Within r2SCAN ΔSCF, an In atom (neighbours O at 2.05, 2.08, 2.16, 2.27 and 2.29 Å; nearest metal Ga at 3.00 Å) in amorphous ternary oxide containing indium and gallium in a mole ratio of 2 to 1 (undefected host, quenched structure no. 8) (remark: not checked against measurements; a learned potential made the glass) is found to have a ΔBE(In 3d) relative to the In mean in the defect-free film of 0.35 eV.